Computed values

trigonal Mg₅ZnS₂Te₄ [P3m1, #156] (+2.4% biaxial strain parallel to (0001), zero out-of-plane strain) was studied in PET-MAD-S 1.6 (machine-learned potential), where its strain-induced change in total energy equals 9.667 meV per atom and its average in-plane stress (tensile positive) equals 2.123 GPa. Within DFT-r2SCAN, hexagonal zinc telluride [P6₃mc, #186] ([0001] axis strained uniaxially by +1.5%) is found to have a strain-induced change in total energy of 1.543 meV per atom and a longitudinal stress in uniaxial tension (+) or compression (−) of 1.253 GPa. trigonal MgZn₂O₃ [P3m1, #156] ((0001) biaxial strain, ε = +1%) was studied in DFT (LDA), where its strain-induced change in total energy equals 1.928 meV per atom and its average in-plane stress (tensile positive) equals 2.714 GPa. monoclinic Cu₂Ga₂SeTe₃ [C2, #5] ((001) biaxial strain, ε = -3.6%) was studied in DFT-r2SCAN, where its strain-induced change in total energy equals 21.18 meV per atom and its average in-plane stress (tensile positive) equals -3.743 GPa. orthorhombic Ge₃Si₇ [Imm2, #44] ([010] axis strained uniaxially by +0.5%) was studied in r2SCAN+rVV10, where its strain-induced change in total energy equals 0.264 meV per atom and its longitudinal stress in uniaxial tension (+) or compression (−) equals 0.816 GPa. cubic HfIn₃N₄ [Pm-3m, #221] ((110) biaxial strain, ε = -0.8%) was studied in GFN1-xTB (tight binding), where its strain-induced change in total energy equals 1.344 meV per atom and its average in-plane stress (tensile positive) equals -1.883 GPa. Within DFT-PBEsol, wurtzite gallium(III) phosphide [P6₃mc, #186] ((11-20) biaxial strain, ε = -1.5%) is found to have a strain-induced change in total energy of 5.793 meV per atom and an average in-plane stress (tensile positive) of -2.865 GPa. BaHfV2O8 [P-3m1] (+2% biaxial strain in the (10-10) plane) was studied in PET-MAD-S 1.6 (machine-learned potential), where its strain-induced change in total energy equals 4.180 meV per atom and its average in-plane stress (tensile positive) equals 1.830 GPa.